Simulation summary

A neutral Ba vacancy (site 2 of 2) in Ba3ZrRu2O9 (space group P63/mmc) (30-atom cell) was studied in LDA, where its mean density of states in a window of roughly ±0.4 eV centred on E<sub>F</sub> equals 0.512 states/eV per atom.

Within r2SCAN, Sc<sub>2</sub>Nb<sub>3</sub>C<sub>4</sub> (space group #12) is found to have a mean density of states in a window of roughly ±0.4 eV centred on E<sub>F</sub> of 0.324 states/eV per atom.

A neutral Ag-on-Pt antisite in CaPt4Ag (space group F-43m) (24-atom cell) was studied in BLYP, where its mean density of states in a window of roughly ±0.4 eV centred on E<sub>F</sub> equals 0.552 states/eV per atom.

The V<sub>Cu</sub><sup>×</sup> defect (site 2 of 2) in Ag<sub>3</sub>Cu<sub>4</sub> (space group #146) (28-atom simulation cell) was studied in PBEsol, where its mean density of states in a window of roughly ±0.4 eV centred on E<sub>F</sub> equals 0.291 states/eV per atom.

Within PBEsol, the In<sub>Bi</sub> defect in Bi<sub>2</sub>O<sub>2</sub>Te (space group #139) (1 of 10 replaced) is found to have a mean density of states in a window of roughly ±0.4 eV centred on E<sub>F</sub> of 0.086 states/eV per atom.

The Li<sub>Ga</sub> defect (site 1 of 2) in MgGa<sub>3</sub> (space group #139) (6.67% Li doping) was studied in r2SCAN, where its mean density of states in a window of roughly ±0.4 eV centred on E<sub>F</sub> equals 0.336 states/eV per atom.

The Zr<sub>Nb</sub> defect (4-fold site) in Nb<sub>3</sub>S (space group #5) (1 of 24 replaced) was studied in vdW-DF-C09, where its mean density of states in a window of roughly ±0.4 eV centred on E<sub>F</sub> equals 0.672 states/eV per atom.

Within SCAN+rVV10, HfV3Al2C2 (space group P3m1) is found to have a mean density of states in a window of roughly ±0.4 eV centred on E<sub>F</sub> of 0.501 states/eV per atom.

Within r2SCAN, the Ga<sub>Al</sub> defect (13-fold site) in Ti<sub>2</sub>RuNi<sub>2</sub>Al<sub>5</sub> (space group #123) (1 of 20 replaced) is found to have a mean density of states in a window of roughly ±0.4 eV centred on E<sub>F</sub> of 0.565 states/eV per atom.

TiCoGe (space group #157) was studied in WC, where its mean density of states in a window of roughly ±0.4 eV centred on E<sub>F</sub> equals 0.791 states/eV per atom and its largest local magnetic moment (spin contribution) equals 0.004 Bohr magnetons.

The V<sub>In</sub><sup>×</sup> defect in BaAg<sub>2</sub>InSe<sub>4</sub> (space group #121) (32-atom simulation cell) was studied in mBEEF, where its mean density of states in a window of roughly ±0.4 eV centred on E<sub>F</sub> equals 0.345 states/eV per atom.

W substituting for Nb in NbAu2 (space group P6/mmm) (1 in 9) was studied in PBEsol, where its mean density of states in a window of roughly ±0.4 eV centred on E<sub>F</sub> equals 0.432 states/eV per atom.

Within SOGGA, Ba2Pt5Si (space group I4mm) is found to have a mean density of states in a window of roughly ±0.4 eV centred on E<sub>F</sub> of 0.371 states/eV per atom.

CaAu<sub>2</sub>Al (space group #194) was studied in SCAN, where its mean density of states in a window of roughly ±0.4 eV centred on E<sub>F</sub> equals 0.349 states/eV per atom.

The V<sub>Hf</sub><sup>×</sup> defect in HfTaSe (space group #129) (24-atom simulation cell) was studied in optB88-vdW, where its mean density of states in a window of roughly ±0.4 eV centred on E<sub>F</sub> equals 0.605 states/eV per atom.

Within HSE06, the Zr<sub>Ti</sub> defect in TiV<sub>3</sub>In<sub>2</sub>C<sub>2</sub> (space group #156) (1 of 4 replaced) is found to have a mean density of states in a window of roughly ±0.4 eV centred on E<sub>F</sub> of 0.413 states/eV per atom.